[r2SCAN+rVV10] K₄SeBr₂ (I4₁/amd, tetragonal): atomic volume = 36.3 Å³/atom
[r2SCAN+U] Ca5MnO6 (C2/m), neutral O vacancy, O-rich: defect formation energy = 7.00 eV
[r2SCAN+rVV10] K₈SrPb₃Cl₁₆ (C2/m, monoclinic): atomic volume = 30.6 Å³/atom
[HSE06] Sr6ScGa(BO3)6 (R-3): E_form = -2.91 eV atom⁻¹
[r2SCAN] Pd₄Zn₃Al (I4/mmm, tetragonal): calculated VBM–CBM gap = 0.00 eV
[r2SCAN] MgZr₃O (Cmcm, orthorhombic), S at an interstitial site (remark: with one O atom pushed out of its site): partial atomic volume of a single added S atom = 14.9 Å^3
[r2SCAN] FeNi5Al2 (Pbam), (041) surface (remark: on (041), O next to Al, H to Al and Ni): ΔE‡_diss(H₂O*, r²SCAN) = 0.52 eV, r²SCAN barrier height Eb for dissociative chemisorption of gaseous H₂O = 0.00 eV, r²SCAN transition state energy for dissociative chemisorption of H₂O = 0.003 eV
[r2SCAN] Co3In2O8 (C2/m), (31-1) surface: specific surface energy = 1.22 J m⁻²
[HSE06] BaY₂O₄ (Pnma, orthorhombic): calculated smallest direct gap = 4.86 eV, calculated band gap with SOC = 4.85 eV, ρ = 5.81 g/cm³, energy above the convex hull of competing phases = -19 meV/atom
[r2SCAN] La₄Ti₅Si₄O₂₂ (C2/m, monoclinic): E_form = -3.39 eV atom⁻¹
[r2SCAN+rVV10] Cu2CdSnTeSe3 (Cm): shear modulus of elasticity = 21 GPa, Young's modulus = 56 GPa
[r2SCAN+rVV10] Pr₂ZnBi₄ (P4̄m2, tetragonal), (0 0 1) surface: specific surface energy = 0.90 J m⁻²
[r2SCAN] PbPtTe (P213): magnetic moment per atom = 0.00 Bohr magnetons per atom
[r2SCAN+U ΔSCF, scaled to measurement] Li₂BaTe₂ (P3̄m1, trigonal): predicted lowest Ce³⁺ 4f → 5d excitation energy = 2.80 eV
[r2SCAN] Sc3C4 (P4/mnc), interstitial Br: change in total magnetic moment of the cell on adding one Br atom = 0.00 μB
[band alignment in G0W0 (on r2SCAN's bands)] Sc₄O₄Se₃ (Amm2, orthorhombic), (1 0 0) surface (remark: a learned potential puts a cut that couldn't be used 0.12 J/m² lower; the crystal distorts in a learned potential): E_vac − E_CBM (G_0W_0) = 4.16 eV, hole barrier height from Si (G0W0, most stable facet) = -0.19 eV, G₀W₀ limiting barrier height for carriers from silicon = -0.19 eV, G0W0 conduction band offset at the most stable surface relative to silicon = 0.46 eV